formula; space group; theory; result
La3Y3Au4; Amm2; r2SCAN; "La 5d PDOS per atom integrated over occupied states 2.4; centroid of the occupied La 5d PDOS (EF = 0) -1.93 eV; La 4f PDOS per atom integrated over occupied states 0.2; centroid of the occupied La 4f PDOS (EF = 0) -1.86 eV; Y 4d PDOS per atom integrated over occupied states 1.9; centroid of the occupied Y 4d PDOS (EF = 0) -1.58 eV"
BiCrNbO6; Cmm2; r2SCAN+U; "Bi 6s PDOS per atom integrated over occupied states 1.4; mean energy of the filled bismuth 6s states measured from the valence band edge -8.84 eV; Bi 6p PDOS per atom integrated over occupied states 1.1; mean energy of the filled bismuth 6p states measured from the valence band edge -5.21 eV; Cr 3d PDOS per atom integrated over occupied states 4.0; mean energy of the filled chromium 3d states measured from the valence band edge -2.69 eV"
ZnVP2O7; P-1; r2SCAN+U; "O 2p PDOS per atom integrated over occupied states 4.9; mean energy of the filled oxygen 2p states measured from the valence band edge -5.88 eV"
La5Fe3Al2; I213; r2SCAN; "La 5d PDOS per atom integrated over occupied states 2.4; centroid of the occupied La 5d PDOS (EF = 0) -1.61 eV; La 4f PDOS per atom integrated over occupied states 0.2; centroid of the occupied La 4f PDOS (EF = 0) -1.09 eV; Fe 3d PDOS per atom integrated over occupied states 6.8; centroid of the occupied Fe 3d PDOS (EF = 0) -2.06 eV"
FrPoF6; R-3m; r2SCAN; "Po 6p PDOS per atom integrated over occupied states 1.2; mean energy of the filled polonium 6p states measured from the valence band edge -5.32 eV; F 2p PDOS per atom integrated over occupied states 5.6; mean energy of the filled fluorine 2p states measured from the valence band edge -3.06 eV"
Y3Au2Sn4; C2/m; r2SCAN; "Y 4d PDOS per atom integrated over occupied states 2.1; centroid of the occupied Y 4d PDOS (EF = 0) -2.34 eV; Au 5d PDOS per atom integrated over occupied states 9.6; centroid of the occupied Au 5d PDOS (EF = 0) -5.18 eV; Sn 5s PDOS per atom integrated over occupied states 1.4; centroid of the occupied Sn 5s PDOS (EF = 0) -7.94 eV"
Nb7B6C3; Cmmm; r2SCAN; "Nb 4d PDOS per atom integrated over occupied states 4.0; B 2p PDOS per atom integrated over occupied states 2.4; C 2p PDOS per atom integrated over occupied states 3.2; centroid of the occupied C 2p PDOS (EF = 0) -4.28 eV"
Zr6NiSn2; P-62m; r2SCAN; "Zr 4d PDOS per atom integrated over occupied states 3.1; centroid of the occupied Zr 4d PDOS (EF = 0) -1.48 eV; Ni 3d PDOS per atom integrated over occupied states 8.7; centroid of the occupied Ni 3d PDOS (EF = 0) -2.59 eV; Sn 5s PDOS per atom integrated over occupied states 1.3; centroid of the occupied Sn 5s PDOS (EF = 0) -7.80 eV"
Y2RuIr3Ge4; P-4m2; r2SCAN; "Y 4d PDOS per atom integrated over occupied states 1.9; centroid of the occupied Y 4d PDOS (EF = 0) -2.77 eV; Ru 4d PDOS per atom integrated over occupied states 7.5; centroid of the occupied Ru 4d PDOS (EF = 0) -2.25 eV; Ir 5d PDOS per atom integrated over occupied states 8.1; centroid of the occupied Ir 5d PDOS (EF = 0) -3.14 eV"
AmPd2; Fd-3m; r2SCAN; "Am 6d PDOS per atom integrated over occupied states 1.8; centroid of the occupied Am 6d PDOS (EF = 0) -2.80 eV; Am 5f PDOS per atom integrated over occupied states 6.7; centroid of the occupied Am 5f PDOS (EF = 0) -0.50 eV; Pd 4d PDOS per atom integrated over occupied states 9.3; centroid of the occupied Pd 4d PDOS (EF = 0) -2.89 eV"
La6BO6N3; Cmcm; r2SCAN; "La 5d PDOS per atom integrated over occupied states 1.2; mean energy of the filled lanthanum 5d states measured from the valence band edge -2.74 eV; La 4f PDOS per atom integrated over occupied states 0.2; mean energy of the filled lanthanum 4f states measured from the valence band edge -1.95 eV; B 2p PDOS per atom integrated over occupied states 1.2; mean energy of the filled boron 2p states measured from the valence band edge -3.49 eV"
Ti3Ir2Ge3; P-62m; r2SCAN; "Ti 3d PDOS per atom integrated over occupied states 2.9; centroid of the occupied Ti 3d PDOS (EF = 0) -2.29 eV; Ir 5d PDOS per atom integrated over occupied states 8.0; centroid of the occupied Ir 5d PDOS (EF = 0) -3.44 eV; Ge 4s PDOS per atom integrated over occupied states 1.4; centroid of the occupied Ge 4s PDOS (EF = 0) -9.19 eV"
Cs3U2SCl10; I4/mmm; r2SCAN+U; "Cs 5p PDOS per atom integrated over occupied states 6.0; mean energy of the filled cesium 5p states measured from the valence band edge -7.76 eV; U 6d PDOS per atom integrated over occupied states 2.4; U 5f PDOS per atom integrated over occupied states 2.7; mean energy of the filled uranium 5f states measured from the valence band edge -1.69 eV; S 3p PDOS per atom integrated over occupied states 4.4"
Rh3IrSn4; Pm; r2SCAN; "Rh 4d PDOS per atom integrated over occupied states 8.5; centroid of the occupied Rh 4d PDOS (EF = 0) -2.36 eV; Ir 5d PDOS per atom integrated over occupied states 8.2; centroid of the occupied Ir 5d PDOS (EF = 0) -2.55 eV; Sn 5s PDOS per atom integrated over occupied states 1.4; centroid of the occupied Sn 5s PDOS (EF = 0) -7.66 eV"
Au5In3; Cmcm; r2SCAN; "Au 5d PDOS per atom integrated over occupied states 9.7; centroid of the occupied Au 5d PDOS (EF = 0) -4.60 eV; In 5s PDOS per atom integrated over occupied states 1.4; centroid of the occupied In 5s PDOS (EF = 0) -5.35 eV; In 5p PDOS per atom integrated over occupied states 2.1; centroid of the occupied In 5p PDOS (EF = 0) -3.89 eV"
Pd2Sn4Sb; R-3m; r2SCAN; "Sb 5s PDOS per atom integrated over occupied states 1.7; centroid of the occupied Sb 5s PDOS (EF = 0) -9.19 eV; Sb 5p PDOS per atom integrated over occupied states 3.2; centroid of the occupied Sb 5p PDOS (EF = 0) -3.31 eV"
Ba2P; Pnnm; r2SCAN+rVV10; "Ba 5p PDOS per atom integrated over occupied states 6.0; centroid of the occupied Ba 5p PDOS (EF = 0) -14.01 eV; P 3p PDOS per atom integrated over occupied states 5.0; centroid of the occupied P 3p PDOS (EF = 0) -1.64 eV"
Li2Nb4O11; C2/m; r2SCAN+rVV10; "Nb 4d PDOS per atom integrated over occupied states 2.6; mean energy of the filled niobium 4d states measured from the valence band edge -3.31 eV; O 2p PDOS per atom integrated over occupied states 4.8; mean energy of the filled oxygen 2p states measured from the valence band edge -2.10 eV"
Li2PdP2O7; Imma; r2SCAN; "Pd 4d PDOS per atom integrated over occupied states 8.6; mean energy of the filled palladium 4d states measured from the valence band edge -2.28 eV; P 3p PDOS per atom integrated over occupied states 1.1; mean energy of the filled phosphorus 3p states measured from the valence band edge -7.13 eV; O 2p PDOS per atom integrated over occupied states 5.0; mean energy of the filled oxygen 2p states measured from the valence band edge -4.77 eV"
Ni21Sn2P6; Fm-3m; r2SCAN; "P 3p PDOS per atom integrated over occupied states 3.8; centroid of the occupied P 3p PDOS (EF = 0) -6.18 eV"
RbGa(HPO3)2; P63mc; r2SCAN; "Rb 4p PDOS per atom integrated over occupied states 6.0; mean energy of the filled rubidium 4p states measured from the valence band edge -8.55 eV; Ga 4s PDOS per atom integrated over occupied states 0.5; mean energy of the filled gallium 4s states measured from the valence band edge -7.74 eV; Ga 4p PDOS per atom integrated over occupied states 0.8; mean energy of the filled gallium 4p states measured from the valence band edge -5.48 eV"
Zr8Sn4CN3; P-3m1; r2SCAN; "C 2p PDOS per atom integrated over occupied states 3.2; centroid of the occupied C 2p PDOS (EF = 0) -3.45 eV; N 2p PDOS per atom integrated over occupied states 4.0; centroid of the occupied N 2p PDOS (EF = 0) -5.50 eV"
CuMn2Te4; Fd-3m; r2SCAN+rVV10; "Te 5p PDOS per atom integrated over occupied states 4.6; centroid of the occupied Te 5p PDOS (EF = 0) -3.07 eV"
LaIrAl4; Pmma; r2SCAN; "La 5d PDOS per atom integrated over occupied states 2.3; centroid of the occupied La 5d PDOS (EF = 0) -2.80 eV; La 4f PDOS per atom integrated over occupied states 0.2; centroid of the occupied La 4f PDOS (EF = 0) -1.83 eV; Ir 5d PDOS per atom integrated over occupied states 8.1; centroid of the occupied Ir 5d PDOS (EF = 0) -3.99 eV"
K3Na3CuBr8; C2/m; r2SCAN+U+rVV10; "K 3p PDOS per atom integrated over occupied states 6.0; mean energy of the filled potassium 3p states measured from the valence band edge -11.98 eV; Cu 3d PDOS per atom integrated over occupied states 9.4; mean energy of the filled copper 3d states measured from the valence band edge -3.22 eV; Br 4p PDOS per atom integrated over occupied states 5.7; mean energy of the filled bromine 4p states measured from the valence band edge -1.19 eV"
Fr2AcAgCl6; Fm-3m; r2SCAN+rVV10; "Ag 4d PDOS per atom integrated over occupied states 9.9; mean energy of the filled silver 4d states measured from the valence band edge -1.53 eV; Ac 6d PDOS per atom integrated over occupied states 1.7; Ac 5f PDOS per atom integrated over occupied states 0.5; mean energy of the filled actinium 5f states measured from the valence band edge -2.21 eV; Cl 3p PDOS per atom integrated over occupied states 5.5"
K4UO2(PO4)2; P42/nmc; r2SCAN; "K 3p PDOS per atom integrated over occupied states 6.0; mean energy of the filled potassium 3p states measured from the valence band edge -11.52 eV; U 6d PDOS per atom integrated over occupied states 1.7; mean energy of the filled uranium 6d states measured from the valence band edge -3.49 eV; U 5f PDOS per atom integrated over occupied states 2.5; mean energy of the filled uranium 5f states measured from the valence band edge -1.84 eV"
AgCrSnSe3; Cmcm; r2SCAN; "Sn 5p PDOS per atom integrated over occupied states 2.0; Se 4p PDOS per atom integrated over occupied states 4.6; mean energy of the filled selenium 4p states measured from the valence band edge -2.88 eV"
GdCrTeO6; P-31c; r2SCAN+U; "Gd 5d PDOS per atom integrated over occupied states 1.0; mean energy of the filled gadolinium 5d states measured from the valence band edge -3.77 eV; Gd 4f PDOS per atom integrated over occupied states 7.1; mean energy of the filled gadolinium 4f states measured from the valence band edge -3.28 eV; Cr 3d PDOS per atom integrated over occupied states 4.1; mean energy of the filled chromium 3d states measured from the valence band edge -1.90 eV"
Ca3CeNp2N6; C2/m; r2SCAN; "Np 5f PDOS per atom integrated over occupied states 3.8; mean energy of the filled neptunium 5f states measured from the valence band edge -0.96 eV; N 2p PDOS per atom integrated over occupied states 4.2; mean energy of the filled nitrogen 2p states measured from the valence band edge -2.58 eV"
La2Pd8Sb; Amm2; r2SCAN; "Sb 5s PDOS per atom integrated over occupied states 1.5; centroid of the occupied Sb 5s PDOS (EF = 0) -10.44 eV; Sb 5p PDOS per atom integrated over occupied states 3.4; centroid of the occupied Sb 5p PDOS (EF = 0) -3.91 eV"
GaPO2S2; P1; r2SCAN; "Ga 4s PDOS per atom integrated over occupied states 0.7; mean energy of the filled gallium 4s states measured from the valence band edge -7.80 eV; Ga 4p PDOS per atom integrated over occupied states 1.0; mean energy of the filled gallium 4p states measured from the valence band edge -4.67 eV; P 3p PDOS per atom integrated over occupied states 1.4; mean energy of the filled phosphorus 3p states measured from the valence band edge -5.73 eV"